When the reaction C5HF6O2* + H2 → Hhfac + H* at a full inhibitor layer of hexafluoroacetylacetone (enol) (bound by Hhfac → C5HO2F6* + ½ H2; 2.8 per nm²) on bare TiN(100) (1.78 nm² cell) is calculated with optB88-vdW//r2SCAN+rVV10 (remark: r2SCAN+rVV10 missed its lab check on layers' densities and losses; its electronic state is in doubt; other bonds change too), the reaction energy to the fully separated products, referenced to the separated reactants is 2.76 eV.
When the reaction Hf(NMe2)4 → HfC8H24N4(H)* (in which the surface's O-H bond parts, with what it took from the surface in brackets; Hf(NMe2)4 = tetrakis(dimethylamido)hafnium) at a full inhibitor layer of butanoic acid (bound by nPrCOOH + OH* → C4H7O2* + H2O; 5.0 per nm²), less one molecule per cell, on amorphous HfO2 with 6.7 OH per nm² (1.19 nm² cell) is calculated with r2SCAN+rVV10 (remark: not checked against measurements; one patch of a glass that a learned potential made), the ΔETS (vs. separated reactants) is 0.16 eV and the Ea from the adsorbed state is 1.02 eV.
When the reaction NiCp2 → C10H9Ni* + H* (by C-H scission; NiCp2 = bis(cyclopentadienyl)nickel) at a full inhibitor layer of aniline (bound by aniline → C6H6N* + ½ H2; 1.9 per nm²), less one molecule per cell, on clean (0001) facet of Ru (cell footprint 1.57 nm², gas pressure set to 10 Pa) is calculated with transition-state theory on r2SCAN+rVV10 (remark: not checked against measurements; a higher saddle may lie on the way; with estimated vibrations), the Arrhenius activation energy of the surface reaction starting from the adsorbed state at 250 °C is 0.35 eV, the log10 of the first-order pre-exponential factor for reaction of the adsorbed species in s⁻¹ at 250 °C is 13.1, the log10 of the rate constant from the adsorbed state in s⁻¹ at 250 °C is 9.7, the log10 of the rate constant of the reverse reaction in s⁻¹ at 250 °C is 6.6 and the log10 of the reactive uptake coefficient at 250 °C is 0.0.
When the reaction N-H* + MoCl5 → N-MoCl4* + HCl at a full inhibitor layer of butyltrihydroxysilane (bound by Si(nBu)(OH)3 + NH2* → SiC4H11O3* + NH3; 3.4 per nm²) on a-Si3N4 surface bearing 4.3 NH2 groups and 4.3 NH groups per nm² (cell footprint 1.16 nm², gas pressure set to 10 Pa) is calculated with transition-state theory on HSE06-D3(BJ)//r2SCAN+rVV10 (remark: not checked against measurements; a higher saddle may lie on the way; from a constrained structure, not a true saddle; its edge-sharing tetrahedra may be unusually reactive; its electronic state is in doubt; one patch of a glass that a learned potential made; the slab has a lower form; with estimated vibrations), the log10 of the rate constant from the adsorbed state in s⁻¹ at 400 °C is -9.8.
When tetrakis(dimethylamido)hafnium adsorbed on a full inhibitor layer of (dimethylamino)dimethyl(octyl)silane (bound by SiMe2(nOct)(NMe2) + H* → SiC10H23* + C2H7N; 2.8 per nm²) on a-SiO2 with an OH site density of 4.1 sites/nm² (1.45 nm² supercell) is calculated with transition-state theory on optB88-vdW//r2SCAN+rVV10 (remark: not checked against measurements; one patch of a glass that a learned potential made; the slab has a lower form; with estimated vibrations), the Arrhenius desorption activation energy of the intact molecule at 250 °C is 1.20 eV, the log10 k_des (k_des in s⁻¹) for desorption of the intact molecule at 150 °C is 4.7, the log10 k_des (k_des in s⁻¹) for desorption of the intact molecule at 250 °C is 7.5 and the log10 k_des (k_des in s⁻¹) for desorption of the intact molecule at 350 °C is 9.3.
When the reaction Hf(NMe2)4 → Hf(NMe2)3* + NMe2* (Hf(NMe2)4 = tetrakis(dimethylamido)hafnium) at a full inhibitor layer of (tert-butyl)(dimethylamino)dimethylsilane (bound by SiMe2(tBu)(NMe2) → SiC8H20N* + ½ H2; 2.0 per nm²) on clean (110) facet of W (1.48 nm² supercell) is calculated with rev-vdW-DF2//r2SCAN+rVV10 (remark: not checked against measurements; the inhibitors move aside, over an unknown barrier), the E(adsorbed products) − E(separated reactants) is 1.80 eV.
When the reaction [C4H10Si]H* + Ru(EtCp)2 → [C4H10Si]Ru(EtCp)* + EtCpH (Ru(EtCp)2 = bis(ethylcyclopentadienyl)ruthenium) at a full inhibitor layer of butylsilane (bound by SiH3(nBu) → SiC4H11* + ½ H2; 6.1 per nm²) on bare Cu(111) (1.48 nm² cell, gas at 10 Pa) is calculated with transition-state theory on optB88-vdW//r2SCAN+rVV10 (remark: not checked against measurements; from a constrained structure, not a true saddle; with estimated vibrations), the log10 of the rate constant from the adsorbed state in s⁻¹ at 250 °C is -84.1.
We ran transition-state theory on optB88-vdW//r2SCAN+rVV10 on tricarbonyl(cycloheptatriene)molybdenum adsorbed on monoclinic ZrO2(-111), hydroxylated (4.5 bridging OH per nm²) (cell footprint 1.33 nm², gas pressure set to 10 Pa) (remark: not checked against measurements; a lower, reacted state exists; includes a rearrangement of the surface) and found that its log10 of the equilibrium site occupancy (fraction of sites) by the intact molecule at 250 °C, neglecting reactions is -4.9.
When the reaction O-H* + Hf(NEtMe)4 → O-Hf(NEtMe)3* + HNEtMe (Hf(NEtMe)4 = tetrakis(ethylmethylamido)hafnium) on a-InGaZnO4 with an OH site density of 6.9 sites/nm² (2.33 nm² supercell) is calculated with r2SCAN+rVV10 (remark: this method missed its lab check on barriers; includes a rearrangement of the surface; one patch of a glass that a learned potential made; other bonds change too; the adsorbed molecule has a nearly broken bond; the slab has a lower form), the Ea from the adsorbed state is 0.09 eV.